{"compound": "amorphous Ga₂O₃ with one O atom replaced by N", "system": "for EF at the conduction band minimum and ½N₂ and ½O₂ reservoirs, at the oxygen site formerly bound to gallium at 1.83, 1.93 and 1.95 Å", "method": "r²SCAN", "remark": "a learned potential made the glass; not checked against measurements, and a related check on crystals missed; one site in one model", "formation energy (charge +1) [eV]": 5.96, "formation energy (charge -1) [eV]": 3.17}
{"compound": "*SiFI₃ → *SiFI₂ + *I on C54-TiSi₂(111) (Si-terminated)", "method": "rev-vdW-DF2", "remark": "this method missed its lab check", "activation barrier from the adsorbed reactant [eV]": 0.14, "energy of the transition state relative to the gas-phase reactant [eV]": -0.53}